Within r2SCAN, Ag2NiO2 (space group C2/m, #12) (remark: the magnetic order is undecided) is found to have a magnetization M of 0.0 μB/atom.

AuInSe2 (space group R-3m, #166) was studied in r²SCAN+rVV10, where its magnetization M equals 0.0 μB/atom.